Relaxed structures from a DFT study of the etch step (*NH)SiF(CH3)2 + HF(g) + H2O(g) → *NH2 + H2O(g) + SiF2(CH3)2(g) (HF breaking the last Si-N back bond, with H2O as the proton's relay) on α-cristobalite SiO2(101) with 4.9 single silanols per nm²

They can include metastable forms, forms that only their symmetry keeps from distorting, and reference structures, such as a clean host or a free molecule. Many lattices were held, and may come from another functional. Learned potentials proposed many of the starting structures, and made any amorphous part.

A slab (2 C, 2 F, 25 H, 1 N, 64 O and 33 Si atoms), relaxed in r2SCAN+rVV10 with the first 40 atoms held:
127
Lattice="12.8567 0 0 -2.0524 12.6918 0 0 0 25" pbc="T T F"
H 7.08 2.814 6
H 3.353 5.987 6
H -0.375 9.16 6
H 8.755 12.333 6
H 1.73 0.184 6.474
H 10.859 3.357 6.474
H 7.132 6.53 6.474
H 3.405 9.703 6.474
O 5.86 1.102 7.332
O 2.133 4.275 7.332
O 11.262 7.448 7.332
O 7.535 10.621 7.332
Si 6.589 2.542 7.355
Si 2.862 5.715 7.355
Si -0.866 8.888 7.355
Si 8.264 12.061 7.355
Si 2.254 0.295 7.843
O 9.267 0.518 7.774
Si 11.383 3.467 7.843
O 5.539 3.691 7.774
Si 7.656 6.64 7.843
O 1.812 6.864 7.774
Si 3.929 9.813 7.843
O 10.941 10.037 7.774
O 0 2.816 7.898
O 9.129 5.989 7.898
O 5.402 9.162 7.898
O 1.675 12.335 7.898
Si 5.232 0.017 8.345
O 2.383 1.84 8.29
Si 1.505 3.19 8.345
O 11.512 5.013 8.29
Si 10.634 6.363 8.345
O 7.785 8.186 8.29
Si 6.907 9.536 8.345
O 4.058 11.358 8.29
O 7.806 2.577 8.414
O 4.078 5.75 8.414
O 0.351 8.923 8.414
O 9.481 12.096 8.414
Si 10.778 11.239 8.846
Si 9.109 1.72 8.855
O 10.41 2.677 8.865
Si 5.379 4.894 8.856
O 6.682 5.848 8.866
Si 1.645 8.064 8.852
O 2.954 9.016 8.868
O -0.771 12.189 8.868
O 5.229 0.631 9.836
O 1.557 3.837 9.819
O 10.681 7.008 9.819
O 6.929 10.15 9.842
O 1.409 7.481 10.339
O 10.537 10.663 10.331
O 8.939 1.155 10.36
O 5.202 4.341 10.367
O 0.192 2.089 11.206
O 9.261 5.286 11.196
Si 4.66 0.389 11.325
Si 0.914 3.537 11.262
Si 10.031 6.71 11.257
O 5.495 8.485 11.274
Si 6.309 9.887 11.307
O 1.88 11.639 11.41
O -0.154 4.696 11.612
O 8.989 7.889 11.618
O 3.62 1.569 11.698
O 5.296 11.083 11.694
Si -1.747 10.817 11.836
Si 9.472 1.346 11.882
Si 5.699 4.521 11.9
Si 1.93 7.629 11.864
O -0.282 10.153 11.912
O 3.407 6.982 11.984
O 10.951 0.74 12.078
O 7.179 3.917 12.113
O 9.563 2.906 12.295
O 5.79 6.076 12.348
O 2.069 9.174 12.31
O -1.596 12.368 12.264
O 5.895 0.48 12.365
Si 12.504 1.069 12.352
O 2.075 3.584 12.386
Si 8.727 4.283 12.359
O 11.191 6.719 12.382
Si 4.912 7.432 12.353
O 7.487 9.873 12.42
Si 1.207 10.545 12.406
O 8.463 0.539 12.849
Si 3.388 2.737 12.8
Si -0.365 5.831 12.751
O 0.922 6.807 12.83
Si 8.829 9.029 12.754
O 10.086 10.036 12.813
Si 5.12 12.26 12.793
O 4.677 3.713 12.857
O -0.137 1.775 13.806
O 8.929 5.022 13.803
O 5.015 8.209 13.783
O 1.107 11.076 13.923
H 0.749 1.694 14.188
H 9.825 4.974 14.17
O -0.728 5.115 14.168
H 8.662 7.353 14.231
O 8.658 8.32 14.215
O 3.022 2.125 14.257
H -0.389 4.221 14.306
H 4.487 10.615 14.288
N 4.836 11.571 14.333
H 1.743 11.677 14.331
H 5.05 7.71 14.603
H 3.655 1.545 14.703
H 6.894 2.036 14.772
H 6.43 10.235 14.981
F 4.751 0.165 15.351
H 7.596 9.297 15.364
C 7.143 1.479 15.681
O 6.902 9.865 15.744
Si 4.295 12.511 15.684
H 8.228 1.386 15.754
H 6.791 2.063 16.537
H 7.212 11.2 16.475
F 7.201 12.093 16.843
H 4.744 10.574 17.134
C 4.228 11.53 17.245
H 3.193 11.341 17.542
H 4.731 12.066 18.053

A slab (2 C, 2 F, 25 H, 1 N, 64 O and 33 Si atoms), relaxed in r2SCAN+rVV10 with the first 40 atoms held:
127
Lattice="12.8567 0 0 -2.0524 12.6918 0 0 0 25" pbc="T T F"
H 7.08 2.814 6
H 3.353 5.987 6
H -0.375 9.16 6
H 8.755 12.333 6
H 1.73 0.184 6.474
H 10.859 3.357 6.474
H 7.132 6.53 6.474
H 3.405 9.703 6.474
O 5.86 1.102 7.332
O 2.133 4.275 7.332
O 11.262 7.448 7.332
O 7.535 10.621 7.332
Si 6.589 2.542 7.355
Si 2.862 5.715 7.355
Si -0.866 8.888 7.355
Si 8.264 12.061 7.355
Si 2.254 0.295 7.843
O 9.267 0.518 7.774
Si 11.383 3.467 7.843
O 5.539 3.691 7.774
Si 7.656 6.64 7.843
O 1.812 6.864 7.774
Si 3.929 9.813 7.843
O 10.941 10.037 7.774
O 0 2.816 7.898
O 9.129 5.989 7.898
O 5.402 9.162 7.898
O 1.675 12.335 7.898
Si 5.232 0.017 8.345
O 2.383 1.84 8.29
Si 1.505 3.19 8.345
O 11.512 5.013 8.29
Si 10.634 6.363 8.345
O 7.785 8.186 8.29
Si 6.907 9.536 8.345
O 4.058 11.358 8.29
O 7.806 2.577 8.414
O 4.078 5.75 8.414
O 0.351 8.923 8.414
O 9.481 12.096 8.414
Si 1.645 8.062 8.849
Si 10.781 11.238 8.849
Si 9.109 1.72 8.855
O 10.41 2.676 8.866
Si 5.379 4.894 8.855
O 6.682 5.849 8.866
O 2.952 9.017 8.868
O -0.771 12.192 8.867
O 5.222 0.64 9.831
O 1.56 3.84 9.818
O 10.663 7.012 9.821
O 6.917 10.169 9.833
O 1.407 7.458 10.326
O 10.57 10.661 10.34
O 8.946 1.156 10.365
O 5.204 4.334 10.363
O 0.193 2.104 11.211
O 9.257 5.302 11.218
Si 4.633 0.41 11.312
Si 0.917 3.552 11.264
Si 10.03 6.725 11.272
O 5.509 8.492 11.269
Si 6.311 9.896 11.302
O 1.852 11.666 11.412
O -0.151 4.712 11.607
O 3.615 1.601 11.683
O 8.996 7.903 11.659
O 5.288 11.089 11.703
Si 1.945 7.62 11.842
Si 9.49 1.357 11.882
Si 5.701 4.525 11.895
Si -1.727 10.828 11.852
O 3.421 6.97 11.958
O -0.265 10.168 11.983
O 10.964 0.749 12.091
O 7.178 3.91 12.11
O 2.094 9.173 12.247
O 5.886 0.491 12.336
O 9.565 2.913 12.295
O 5.809 6.082 12.322
Si 4.92 7.431 12.343
O -1.579 12.384 12.263
Si 12.519 1.083 12.359
O 2.069 3.603 12.396
Si 8.722 4.289 12.371
O 11.203 6.736 12.382
O 7.504 9.923 12.388
Si 1.246 10.543 12.424
Si -0.354 5.847 12.748
Si 5.118 12.31 12.74
Si 3.384 2.754 12.809
O 0.938 6.818 12.825
Si 8.823 9.067 12.77
O 10.093 10.06 12.826
O 8.48 0.536 12.854
O 4.67 3.736 12.854
O -0.118 1.78 13.816
O 8.916 5.008 13.822
O 5.019 8.212 13.762
O 1.327 10.995 13.961
H 0.777 1.719 14.182
H 9.816 4.981 14.181
O -0.714 5.136 14.168
O 8.592 8.425 14.25
O 3.038 2.115 14.252
H 6.614 2.234 14.319
H -0.362 4.25 14.318
H 8.599 7.462 14.318
H 3.917 11.071 14.255
N 4.756 11.653 14.348
H 1.771 11.79 14.317
H 3.693 1.499 14.643
H 4.939 7.752 14.6
H 5.513 11.004 14.687
F 4.794 0.253 15.013
H 7.288 9.476 15.234
C 6.63 2.039 15.396
O 6.578 10.012 15.624
Si 6.498 0.217 15.756
H 7.548 2.465 15.804
H 5.77 2.572 15.813
H 6.996 10.727 16.12
F 6.067 12.685 16.146
H 3.332 11.153 17.07
C 3.72 12.153 17.29
H 4.922 0.048 17.646
H 4.459 12.064 18.087

A slab (2 C, 2 F, 25 H, 1 N, 64 O and 33 Si atoms), relaxed in r2SCAN+rVV10 with the first 40 atoms held:
127
Lattice="12.8567 0 0 -2.0524 12.6918 0 0 0 25" pbc="T T F"
H 7.08 2.814 6
H 3.353 5.987 6
H -0.375 9.16 6
H 8.755 12.333 6
H 1.73 0.184 6.474
H 10.859 3.357 6.474
H 7.132 6.53 6.474
H 3.405 9.703 6.474
O 5.86 1.102 7.332
O 2.133 4.275 7.332
O 11.262 7.448 7.332
O 7.535 10.621 7.332
Si 6.589 2.542 7.355
Si 2.862 5.715 7.355
Si -0.866 8.888 7.355
Si 8.264 12.061 7.355
Si 2.254 0.295 7.843
O 9.267 0.518 7.774
Si 11.383 3.467 7.843
O 5.539 3.691 7.774
Si 7.656 6.64 7.843
O 1.812 6.864 7.774
Si 3.929 9.813 7.843
O 10.941 10.037 7.774
O 0 2.816 7.898
O 9.129 5.989 7.898
O 5.402 9.162 7.898
O 1.675 12.335 7.898
Si 5.232 0.017 8.345
O 2.383 1.84 8.29
Si 1.505 3.19 8.345
O 11.512 5.013 8.29
Si 10.634 6.363 8.345
O 7.785 8.186 8.29
Si 6.907 9.536 8.345
O 4.058 11.358 8.29
O 7.806 2.577 8.414
O 4.078 5.75 8.414
O 0.351 8.923 8.414
O 9.481 12.096 8.414
Si 1.644 8.061 8.85
Si 10.781 11.239 8.848
Si 9.109 1.721 8.856
O 10.41 2.676 8.867
Si 5.379 4.895 8.86
O 6.682 5.85 8.864
O 2.952 9.017 8.868
O -0.771 12.192 8.867
O 5.217 0.65 9.826
O 1.554 3.843 9.817
O 10.67 7.016 9.817
O 6.923 10.152 9.841
O 1.394 7.456 10.322
O 10.571 10.665 10.341
O 8.945 1.16 10.37
O 5.212 4.346 10.372
O 0.18 2.125 11.221
O 9.251 5.318 11.215
Si 4.623 0.437 11.306
Si 0.909 3.571 11.265
Si 10.027 6.739 11.263
O 5.517 8.506 11.349
Si 6.315 9.903 11.311
O 1.848 11.691 11.418
O -0.155 4.737 11.605
O 8.996 7.929 11.628
O 3.608 1.629 11.676
O 5.304 11.121 11.67
Si 1.946 7.626 11.834
Si 9.487 1.37 11.888
Si 5.7 4.552 11.909
O 3.416 6.973 11.931
Si -1.724 10.843 11.851
O -0.263 10.186 11.988
O 10.958 0.76 12.105
O 7.177 3.933 12.132
O 2.098 9.186 12.214
O 5.885 0.525 12.323
O 9.559 2.927 12.295
O 5.81 6.107 12.334
O -1.582 12.4 12.256
Si 12.514 1.098 12.367
O 2.062 3.625 12.395
Si 8.722 4.308 12.376
O 11.192 6.758 12.381
Si 4.888 7.437 12.407
O 7.504 9.939 12.409
Si 1.255 10.55 12.417
Si -0.36 5.873 12.746
Si 5.109 12.333 12.711
Si 3.379 2.78 12.806
O 0.93 6.843 12.825
Si 8.833 9.078 12.755
O 10.097 10.073 12.826
O 8.473 0.552 12.865
O 4.668 3.753 12.86
O -0.119 1.782 13.827
O 8.945 5.034 13.821
O 4.744 8.066 13.88
O 1.372 10.979 13.961
H 3.877 11.022 14.141
H 0.781 1.735 14.184
O 3.026 2.13 14.245
H 9.851 4.998 14.166
O -0.735 5.166 14.165
O 8.613 8.393 14.221
H 8.663 7.429 14.27
N 4.717 11.595 14.285
H 1.762 11.806 14.301
H -0.339 4.306 14.351
H 5.429 8.466 14.439
H 6.78 2.126 14.537
H 3.693 1.534 14.642
H 5.465 10.928 14.556
F 4.824 0.274 14.969
H 7.356 9.301 15.226
O 6.464 9.628 15.445
C 6.793 1.84 15.595
Si 6.44 0.026 15.803
H 7.757 2.125 16.018
H 6.005 2.429 16.073
H 6.551 10.29 16.146
F 5.941 12.253 16.296
H 3.132 10.92 16.915
C 3.496 11.908 17.219
H 2.614 12.484 17.509
H 4.144 11.773 18.086

A slab (2 C, 2 F, 25 H, 1 N, 64 O and 33 Si atoms), relaxed in r2SCAN+rVV10 with the first 40 atoms held:
127
Lattice="12.8567 0 0 -2.0524 12.6918 0 0 0 25" pbc="T T F"
H 7.08 2.814 6
H 3.353 5.987 6
H -0.375 9.16 6
H 8.755 12.333 6
H 1.73 0.184 6.474
H 10.859 3.357 6.474
H 7.132 6.53 6.474
H 3.405 9.703 6.474
O 5.86 1.102 7.332
O 2.133 4.275 7.332
O 11.262 7.448 7.332
O 7.535 10.621 7.332
Si 6.589 2.542 7.355
Si 2.862 5.715 7.355
Si -0.866 8.888 7.355
Si 8.264 12.061 7.355
Si 2.254 0.295 7.843
O 9.267 0.518 7.774
Si 11.383 3.467 7.843
O 5.539 3.691 7.774
Si 7.656 6.64 7.843
O 1.812 6.864 7.774
Si 3.929 9.813 7.843
O 10.941 10.037 7.774
O 0 2.816 7.898
O 9.129 5.989 7.898
O 5.402 9.162 7.898
O 1.675 12.335 7.898
Si 5.232 0.017 8.345
O 2.383 1.84 8.29
Si 1.505 3.19 8.345
O 11.512 5.013 8.29
Si 10.634 6.363 8.345
O 7.785 8.186 8.29
Si 6.907 9.536 8.345
O 4.058 11.358 8.29
O 7.806 2.577 8.414
O 4.078 5.75 8.414
O 0.351 8.923 8.414
O 9.481 12.096 8.414
Si 10.779 11.239 8.847
Si 9.109 1.722 8.852
O 10.41 2.678 8.864
Si 5.378 4.894 8.857
O 6.683 5.846 8.865
Si 1.644 8.063 8.852
O 2.953 9.013 8.867
O -0.772 12.191 8.867
O 5.25 0.627 9.846
O 1.538 3.854 9.809
O 10.682 7.011 9.817
O 6.936 10.12 9.851
O 1.381 7.487 10.336
O 10.553 10.667 10.338
O 8.939 1.163 10.358
O 5.198 4.336 10.367
O 0.15 2.124 11.199
Si 0.882 3.569 11.246
O 9.211 5.331 11.196
Si 10.005 6.743 11.246
Si 4.631 0.366 11.314
Si 6.281 9.911 11.313
O 1.799 11.639 11.311
O 5.461 8.521 11.357
O -0.179 4.734 11.598
O 8.984 7.947 11.579
O 5.319 11.171 11.606
O 3.618 1.575 11.683
Si 9.443 1.378 11.882
Si 5.673 4.552 11.903
Si 1.911 7.64 11.858
Si 11.087 10.85 11.854
O 3.376 6.98 11.956
O -0.316 10.178 12.007
O 10.919 0.772 12.117
O 7.151 3.941 12.144
O 9.541 2.944 12.277
O 5.77 6.105 12.322
O 2.051 9.193 12.284
O -1.624 12.408 12.255
O 5.788 0.356 12.448
Si 12.476 1.108 12.354
O 2.056 3.614 12.353
Si 8.7 4.318 12.36
O 11.151 6.744 12.386
Si 4.854 7.445 12.418
O 7.453 9.895 12.443
Si 1.205 10.568 12.38
Si -0.395 5.863 12.743
Si 8.804 9.06 12.737
O 8.411 0.599 12.846
Si 3.359 2.753 12.766
O 0.885 6.842 12.829
O 10.044 10.085 12.825
Si 5.112 12.254 12.807
O 4.649 3.728 12.853
O -0.14 1.817 13.805
O 8.935 5.052 13.806
O 4.739 8.033 13.905
O 1.212 11.182 13.879
H 0.773 1.787 14.134
H 9.85 5.021 14.129
H 8.706 7.322 14.145
O 2.94 2.145 14.215
O -0.77 5.134 14.153
O 8.653 8.289 14.177
H -0.424 4.243 14.29
H 1.978 11.625 14.256
N 4.964 11.578 14.352
H 5.446 8.429 14.458
H 4.286 10.832 14.461
H 3.483 1.45 14.613
H 6.397 2.654 14.553
H 5.812 11.27 14.816
H 7.716 1.593 15.058
H 7.385 8.877 15.237
C 6.904 2.223 15.422
F 4.682 0.456 15.526
O 6.521 9.207 15.56
H 7.337 3.052 15.992
Si 5.725 1.282 16.463
H 6.448 8.934 16.479
H 4.091 3.027 16.985
F 6.459 0.169 17.332
C 4.678 2.313 17.571
H 3.986 1.699 18.153
H 5.296 2.882 18.27

A slab (2 C, 2 F, 25 H, 1 N, 64 O and 33 Si atoms), relaxed in r2SCAN+rVV10 with the first 40 atoms held:
127
Lattice="12.8567 0 0 -2.0524 12.6918 0 0 0 25" pbc="T T F"
H 7.08 2.814 6
H 3.353 5.987 6
H -0.375 9.16 6
H 8.755 12.333 6
H 1.73 0.184 6.474
H 10.859 3.357 6.474
H 7.132 6.53 6.474
H 3.405 9.703 6.474
O 5.86 1.102 7.332
O 2.133 4.275 7.332
O 11.262 7.448 7.332
O 7.535 10.621 7.332
Si 6.589 2.542 7.355
Si 2.862 5.715 7.355
Si -0.866 8.888 7.355
Si 8.264 12.061 7.355
Si 2.254 0.295 7.843
O 9.267 0.518 7.774
Si 11.383 3.467 7.843
O 5.539 3.691 7.774
Si 7.656 6.64 7.843
O 1.812 6.864 7.774
Si 3.929 9.813 7.843
O 10.941 10.037 7.774
O 0 2.816 7.898
O 9.129 5.989 7.898
O 5.402 9.162 7.898
O 1.675 12.335 7.898
Si 5.232 0.017 8.345
O 2.383 1.84 8.29
Si 1.505 3.19 8.345
O 11.512 5.013 8.29
Si 10.634 6.363 8.345
O 7.785 8.186 8.29
Si 6.907 9.536 8.345
O 4.058 11.358 8.29
O 7.806 2.577 8.414
O 4.078 5.75 8.414
O 0.351 8.923 8.414
O 9.481 12.096 8.414
Si 9.102 1.72 8.842
Si 10.778 11.241 8.849
O 10.409 2.671 8.867
Si 5.381 4.892 8.852
O 6.681 5.852 8.865
Si 1.65 8.064 8.856
O 2.954 9.02 8.867
O -0.771 12.19 8.868
O 5.259 0.637 9.832
O 1.564 3.804 9.836
O 10.662 7.004 9.829
O 6.913 10.183 9.827
O 8.863 1.124 10.32
O 10.552 10.678 10.345
O 5.222 4.307 10.35
O 1.453 7.492 10.355
O 9.295 5.269 11.234
O 5.529 8.466 11.236
Si 4.656 0.402 11.307
O 0.191 2.102 11.282
Si 0.946 3.53 11.3
Si 10.047 6.699 11.285
Si 6.285 9.894 11.28
O 1.827 11.673 11.341
O -0.096 4.721 11.627
O 3.641 1.604 11.658
O 8.996 7.864 11.684
O 5.248 11.056 11.705
Si 9.463 1.288 11.81
O 10.925 0.618 11.886
Si 5.745 4.501 11.873
Si 1.965 7.66 11.885
Si -1.75 10.839 11.857
O -0.279 10.195 11.966
O 7.217 3.874 12.095
O 3.445 7.036 12.056
O 9.608 2.842 12.222
Si 12.416 1.06 12.349
O 5.857 6.067 12.259
O 2.082 9.214 12.312
O -1.627 12.379 12.331
O 5.865 0.446 12.384
O 2.103 3.565 12.429
Si 8.77 4.216 12.357
O 11.22 6.725 12.396
Si 4.98 7.419 12.352
O 7.483 9.914 12.372
Si 1.233 10.585 12.39
Si 8.8 9.064 12.744
O 8.464 0.515 12.817
Si 3.439 2.733 12.811
O 4.715 3.731 12.845
Si -0.324 5.848 12.765
O 0.946 6.847 12.845
O 10.092 10.022 12.823
Si 5.108 12.252 12.792
O 12.438 1.8 13.787
O 8.985 4.857 13.839
O 5.124 8.094 13.829
O 1.374 11.119 13.914
H 1.068 12.004 14.141
H 9.894 4.828 14.171
O -0.681 5.13 14.183
H 6.006 8.061 14.219
O 8.44 8.481 14.239
O 3.2 2.056 14.256
H -0.311 4.249 14.328
H 4.479 10.696 14.374
N 4.931 11.611 14.374
H 12.009 1.295 14.505
H 8.929 7.712 14.551
H 3.954 1.692 14.74
H 7.454 2.033 14.932
H 6.738 11.092 14.95
H 7.923 10.091 15.197
H 8.457 12.103 15.428
F 11.059 0.234 15.481
O 7.562 10.951 15.467
F 5.046 0.451 15.566
H 8.698 1.147 15.819
C 7.633 1.395 15.803
Si 4.513 12.585 15.753
H 7.408 1.988 16.695
H 3.817 10.675 17.127
C 4.49 11.528 17.262
H 5.489 11.145 17.483
H 4.139 12.094 18.129

A slab (2 C, 2 F, 25 H, 1 N, 64 O and 33 Si atoms), relaxed in r2SCAN+rVV10 with the first 40 atoms held:
127
Lattice="12.8567 0 0 -2.0524 12.6918 0 0 0 25" pbc="T T F"
H 7.08 2.814 6
H 3.353 5.987 6
H -0.375 9.16 6
H 8.755 12.333 6
H 1.73 0.184 6.474
H 10.859 3.357 6.474
H 7.132 6.53 6.474
H 3.405 9.703 6.474
O 5.86 1.102 7.332
O 2.133 4.275 7.332
O 11.262 7.448 7.332
O 7.535 10.621 7.332
Si 6.589 2.542 7.355
Si 2.862 5.715 7.355
Si -0.866 8.888 7.355
Si 8.264 12.061 7.355
Si 2.254 0.295 7.843
O 9.267 0.518 7.774
Si 11.383 3.467 7.843
O 5.539 3.691 7.774
Si 7.656 6.64 7.843
O 1.812 6.864 7.774
Si 3.929 9.813 7.843
O 10.941 10.037 7.774
O 0 2.816 7.898
O 9.129 5.989 7.898
O 5.402 9.162 7.898
O 1.675 12.335 7.898
Si 5.232 0.017 8.345
O 2.383 1.84 8.29
Si 1.505 3.19 8.345
O 11.512 5.013 8.29
Si 10.634 6.363 8.345
O 7.785 8.186 8.29
Si 6.907 9.536 8.345
O 4.058 11.358 8.29
O 7.806 2.577 8.414
O 4.078 5.75 8.414
O 0.351 8.923 8.414
O 9.481 12.096 8.414
Si 9.102 1.719 8.846
Si 10.779 11.241 8.849
O 10.41 2.669 8.866
Si 5.38 4.893 8.852
O 6.681 5.852 8.866
Si 1.647 8.065 8.852
O 2.956 9.015 8.869
O -0.77 12.19 8.867
O 5.268 0.634 9.833
O 1.57 3.798 9.839
O 10.667 7.016 9.821
O 6.924 10.156 9.837
O 8.866 1.142 10.333
O 1.413 7.491 10.345
O 10.559 10.678 10.344
O 5.212 4.325 10.356
O 9.305 5.267 11.205
Si 4.671 0.382 11.308
O 0.186 2.095 11.281
Si 0.952 3.517 11.3
Si 10.053 6.701 11.275
O 5.527 8.484 11.304
Si 6.322 9.894 11.307
O 1.861 11.643 11.332
O -0.088 4.708 11.626
O 3.64 1.571 11.659
O 8.997 7.855 11.685
O 5.299 11.081 11.697
Si 9.461 1.309 11.828
O 10.918 0.629 11.901
Si 5.732 4.502 11.879
Si 1.947 7.636 11.865
Si -1.738 10.841 11.854
O 3.422 6.982 11.973
O -0.263 10.199 11.955
O 7.214 3.896 12.08
O 9.605 2.864 12.245
Si 8.766 4.24 12.344
O 5.815 6.06 12.315
O 2.088 9.184 12.312
O -1.621 12.382 12.325
O 5.873 0.435 12.391
Si 12.415 1.056 12.354
O 2.108 3.537 12.432
O 11.231 6.715 12.379
Si 4.932 7.41 12.351
O 7.52 9.898 12.392
Si 1.252 10.566 12.383
O 8.458 0.55 12.844
Si 3.443 2.702 12.81
O 4.717 3.703 12.844
Si -0.327 5.832 12.765
Si 8.841 9.044 12.77
O 10.112 10.028 12.821
Si 5.127 12.254 12.8
O 0.949 6.826 12.85
O 12.445 1.796 13.794
O 8.954 4.932 13.809
O 5.028 8.136 13.812
O 1.399 11.103 13.906
H 9.861 4.948 14.149
H 1.083 11.985 14.13
O -0.688 5.108 14.177
O 3.218 2.024 14.259
H -0.374 4.2 14.29
O 8.651 8.447 14.278
H 4.536 10.623 14.297
H 8.482 7.501 14.362
N 4.946 11.555 14.354
H 12.046 1.269 14.511
H 4.759 7.623 14.578
H 3.982 1.672 14.734
H 6.788 10.969 14.932
H 7.931 9.938 15.224
H 7.81 1.768 15.282
F 11.154 0.061 15.434
H 8.529 11.947 15.405
O 7.59 10.816 15.472
F 5.123 0.453 15.564
Si 4.505 12.408 15.798
C 7.752 1.078 16.129
H 8.76 0.699 16.312
H 3.475 10.463 16.877
H 7.435 1.65 17.006
C 4.25 11.185 17.153
H 5.176 10.642 17.359
H 3.932 11.676 18.076

A slab (2 C, 2 F, 25 H, 1 N, 64 O and 33 Si atoms), relaxed in r2SCAN+rVV10 with the first 40 atoms held:
127
Lattice="12.8567 0 0 -2.0524 12.6918 0 0 0 25" pbc="T T F"
H 7.08 2.814 6
H 3.353 5.987 6
H -0.375 9.16 6
H 8.755 12.333 6
H 1.73 0.184 6.474
H 10.859 3.357 6.474
H 7.132 6.53 6.474
H 3.405 9.703 6.474
O 5.86 1.102 7.332
O 2.133 4.275 7.332
O 11.262 7.448 7.332
O 7.535 10.621 7.332
Si 6.589 2.542 7.355
Si 2.862 5.715 7.355
Si -0.866 8.888 7.355
Si 8.264 12.061 7.355
Si 2.254 0.295 7.843
O 9.267 0.518 7.774
Si 11.383 3.467 7.843
O 5.539 3.691 7.774
Si 7.656 6.64 7.843
O 1.812 6.864 7.774
Si 3.929 9.813 7.843
O 10.941 10.037 7.774
O 0 2.816 7.898
O 9.129 5.989 7.898
O 5.402 9.162 7.898
O 1.675 12.335 7.898
Si 5.232 0.017 8.345
O 2.383 1.84 8.29
Si 1.505 3.19 8.345
O 11.512 5.013 8.29
Si 10.634 6.363 8.345
O 7.785 8.186 8.29
Si 6.907 9.536 8.345
O 4.058 11.358 8.29
O 7.806 2.577 8.414
O 4.078 5.75 8.414
O 0.351 8.923 8.414
O 9.481 12.096 8.414
Si 1.643 8.064 8.849
Si 10.776 11.237 8.847
Si 9.109 1.721 8.852
O 10.41 2.677 8.864
Si 5.379 4.896 8.858
O 6.683 5.849 8.864
O 2.954 9.012 8.869
O -0.772 12.187 8.868
O 1.546 3.834 9.821
O 10.707 7.014 9.811
O 5.238 0.607 9.853
O 6.945 10.131 9.851
O 1.371 7.483 10.329
O 10.521 10.657 10.329
O 8.937 1.159 10.356
O 5.204 4.367 10.378
O 0.186 2.076 11.208
O 9.249 5.301 11.163
Si 10.03 6.718 11.232
Si 4.641 0.362 11.334
Si 0.903 3.528 11.262
O 5.449 8.514 11.282
Si 6.308 9.89 11.313
O 1.821 11.629 11.384
O -0.169 4.685 11.616
O 8.991 7.907 11.556
O 3.629 1.57 11.697
O 5.352 11.132 11.681
Si 1.899 7.621 11.849
Si 11.082 10.8 11.839
Si 9.457 1.366 11.879
Si 5.687 4.558 11.915
O 3.376 6.972 11.929
O -0.315 10.121 11.913
O 10.932 0.748 12.089
O 7.173 3.968 12.133
O 9.558 2.931 12.276
Si 8.729 4.311 12.344
O 2.05 9.165 12.306
O -1.622 12.351 12.266
O 5.831 0.391 12.432
Si 12.49 1.061 12.354
O 2.067 3.578 12.381
O 5.761 6.114 12.373
O 11.172 6.717 12.375
Si 4.856 7.448 12.35
Si 1.173 10.531 12.393
O 7.457 9.816 12.459
Si -0.386 5.826 12.746
Si 8.819 8.988 12.748
O 8.427 0.594 12.846
Si 3.388 2.742 12.794
O 0.901 6.801 12.824
O 10.055 10.022 12.818
Si 5.118 12.261 12.828
O 4.667 3.73 12.854
O -0.146 1.764 13.809
O 8.976 5.068 13.775
O 4.877 8.121 13.844
H 4.519 9.02 13.912
O 1.083 11.064 13.91
H 9.873 4.984 14.136
H 8.828 7.205 14.082
H 0.744 1.69 14.184
O -0.766 5.12 14.164
O 8.695 8.165 14.155
O 3.019 2.131 14.252
H -0.399 4.243 14.333
N 4.915 11.524 14.348
H 1.687 11.727 14.267
H 3.674 1.58 14.701
H 5.781 11.082 14.674
F 4.815 0.147 15.149
H 5.969 8.045 15.367
H 7.484 8.219 15.444
Si 4.088 12.067 15.768
O 6.679 8.261 15.999
H 7.282 1.523 16.083
H 2.689 10.087 16.113
H 6.608 9.654 16.32
F 6.567 10.647 16.441
C 7.021 0.677 16.727
C 3.383 10.664 16.733
H 7.943 0.273 17.15
H 4.171 9.998 17.091
H 6.401 1.052 17.547
H 2.83 11.026 17.604
